crystal	space group	system	functional	result
tetragonal ScGeSe₂I	I4̄m2	-	DFT (r2SCAN)	calculated smallest direct gap 1.103 eV
trigonal Al₃P₂As	P3m1	-3.6% biaxial strain parallel to (0001)	DFT (PBEsol)	energy relative to the unstrained cell 32.45 meV/atom; mean in-plane stress, positive in tension -7.028 GPa
NiSi	Cmmm	on the lattice of TiSi	DFT (PBEsol)	lowest optical phonon at the zone centre (negative if imaginary) -136.5 cm⁻¹
2H beta-gallium monoselenide	-	initially P63/mmc	PBE+D3(BJ)	shear modulus (Hill average) 18.78 GPa; Young's modulus (Hill average) 46.83 GPa; energy relative to the R3m structure 1.01 meV/atom
tetragonal Ba₂TiSnO₆	P4/mmm	-	DFT (r2SCAN)	volume 13.5 Å³/atom
trigonal B₂NP	P3m1	-	DFT (PBE)	transverse speed of sound in a polycrystal 7.681 km/s; elastic Debye temperature 1216 K
hexagonal Tl₃Mg	P6₃/mmc	uniaxial [112̄0] strain of +1.5%	PET-OMAD-S (machine-learned potential)	volume 26.5 Å³/atom
CaCu5-type LaCo₅	P6/mmm	+0.8% biaxial strain parallel to (112̄0)	PET-OMat-S (machine-learned potential)	energy relative to the unstrained cell 0.266 meV/atom; mean in-plane stress, positive in tension 0.171 GPa
rhombohedral NaAsSeTe	R3m	-	DFT (PBEsol)	volume 25.2 Å³/atom
tetragonal CdScGaC₂	P4̄m2	-	DFT (PBE)	volume 16.5 Å³/atom
2H-carborundum	P6₃mc	(0001) plane strained biaxially by +1.5%, remaining dimensions unchanged	LAK	energy relative to the unstrained cell 8.786 meV/atom; mean in-plane stress, positive in tension 8.870 GPa
IrMoO₄	-	free-standing 2D crystal	DFT (PBEsol)	density of states within about 0.2 eV of the Fermi level 0.428 states/eV per atom